NdNbO4 (space group C2/c) was studied in DFT (r2SCAN), where its ΔHf equals -3.42 eV per atom. Cs3KSiS4 (space group P21, No. 4) (NM calculation) was studied in DFT (PBE), where its ΔHf equals -1.17 eV per atom. Eu6N3I2Cl (space group P-3m1, No. 164) was studied in DFT (r2SCAN), where its ΔHf equals -1.51 eV per atom. Ba2BeP2 (barium beryllium phosphide) (space group Pnma, No. 62) was studied in r²SCAN+rVV10, where its ΔHf equals -1.07 eV per atom.